Calculated properties

NbTi3Ge4 in Pmmm, no. 47 | SCAN (remark: doubtful: it includes the strain energy of another functional's geometry) | enthalpy of formation: -0.5 eV atom⁻¹
AgLiTaNbO6 in R3, no. 146, on the lattice of NaLiTaNbO6 | HSE06@PBE | calculated E_gap: 4.2 eV